DFT results

## AlV4Te8 (F-43m)
r2SCAN+rVV10 results
effective valence band density of states (300 K): 3.5e+19 per cm³
ΔE to next VB (same spin): 0.00 eV
absolute energy difference between the majority- and minority-spin VBMs: 0.04 eV

## Cs3AcNp2Te6 (C2/m)
r2SCAN+rVV10 results
effective valence band density of states (300 K): 1.5e+19 per cm³
ΔE to next VB (same spin): 0.08 eV
absolute energy difference between the majority- and minority-spin VBMs: 0.92 eV

## CaNpO4 (C2/m)
r2SCAN results
effective valence band density of states (300 K): 2.3e+20 per cm³
ΔE to next VB (same spin): 1.14 eV
absolute energy difference between the majority- and minority-spin VBMs: 1.23 eV

## PbMnPuO6 (P-31c)
r2SCAN results
effective valence band density of states (300 K): 8.6e+20 per cm³
ΔE to next VB (same spin): 0.00 eV
absolute energy difference between the majority- and minority-spin VBMs: 0.24 eV